Calculated properties

With G0W0 from r2SCAN (with r2SCAN's spin-orbit coupling added), we obtain for tetragonal Ba(BF₄)₂ in P4̄n2 a theoretical lowest direct G₀W₀ quasiparticle gap including SOC of 13.36 eV and a theoretical ΔEg (direct minus fundamental, SOC-corrected G0W0) of 0.03 eV.
Calculations on monoclinic ZnGaTiN₃ in Cc with r²SCAN yield a theoretical band-gap energy of 2.81 eV.
With r2SCAN+rVV10, we obtain for monolayer WTe₂ stacked on monolayer PtTe₂ an interfacial binding energy (Eb) of 15.7 meV/Å^2, a vdW gap width of 3.86 Å and an interlayer dipole step of -0.135 eV.
Calculations on C2/m NbSb2(001) on Fm-3m TaN(100) with r2SCAN+rVV10 yield an ideal work of separation of 2.28 J/m², a shortest interatomic distance across the interface of 2.13 Å and a Φ(film) − Φ(substrate) of 0.570 eV.
Calculations on orthorhombic Si₂N₂O (110) covered by cubic Rb₂PbCl₆ (100) with r2SCAN+rVV10 yield an ideal work of separation of 0.588 J/m², a shortest interatomic distance across the interface of 2.14 Å and a dipole potential step across the interface of -2.12 eV.
Calculations on orthorhombic Zn₂GaTaN₄ in Pmn2₁ with DD-RSH-CAM with spin-orbit coupling yield a theoretical DD-RSH-CAM minimum direct gap minus fundamental gap of 0.14 eV.
Calculations on CsCl-type PrHg (100) covered by rutile RuO₂ (110), coincidence cell 4 with r2SCAN+rVV10 yield an ideal work of separation of 5.45 J/m², a shortest interatomic distance across the interface of 2.23 Å and a Φ(film) − Φ(substrate) of 2.54 eV.
With r2SCAN+rVV10, we obtain for P-6m2 WN(10-10) on Fm-3m BaSe(100) (remark: this method failed a lab check: work of separation) an ideal work of separation of 0.664 J/m².
With r2SCAN+rVV10 with HSE06 band edges, we obtain for tetragonal ZnGeP₂ (110) on a rhombohedral RbDyO₂ (101̄4) substrate (remark: 4f levels left out) a valence-band offset (film minus the substrate) of 1.52 eV and a conduction-band offset (film minus the substrate) of -1.65 eV.
Calculations on Fm-3m BaO(100) on Pnma GeS(001) with r2SCAN+rVV10 yield an ideal work of separation of 0.245 J/m², a shortest interatomic distance across the interface of 3.13 Å and a dipole potential step across the interface of -0.869 eV.
Calculations on c-BN (111)A covered by MAX-phase Zr₂InN (0001), coincidence cell 3 with r2SCAN+rVV10 yield a shortest interatomic distance across the interface of 2.10 Å and a dipole potential step across the interface of -1.92 eV.
With r2SCAN+rVV10 with HSE06 band edges, we obtain for cubic CdF₂ (111) on a tetragonal ZnF₂ (100) substrate, coincidence cell 2 a valence-band offset (film minus the substrate) of -0.499 eV and a conduction-band offset (film minus the substrate) of -1.43 eV.
Calculations on 2H-AgAlO₂ (101̄0) on a chalcopyrite AgAlTe₂ (110) substrate with r2SCAN+rVV10 with HSE06 band edges yield a valence-band offset (film minus the substrate) of -1.68 eV and a conduction-band offset (film minus the substrate) of -0.766 eV.
With r2SCAN+rVV10, we obtain for I41/amd ZrSiO4(110) on I4/mcm RbN3(101) an ideal work of separation of 0.809 J/m², a shortest interatomic distance across the interface of 2.34 Å and a dipole potential step across the interface of 1.25 eV.
Calculations on tetragonal YB₄ (100) covered by tetragonal Ni₂B (110) with r2SCAN+rVV10 yield an ideal work of separation of 3.77 J/m², a shortest interatomic distance across the interface of 1.97 Å and a Φ(film) − Φ(substrate) of 0.963 eV.
Calculations on SnSe (100) (Pnma) covered by fcc Al (110) with r2SCAN+rVV10 yield a shortest interatomic distance across the interface of 2.63 Å and a dipole potential step across the interface of 0.267 eV.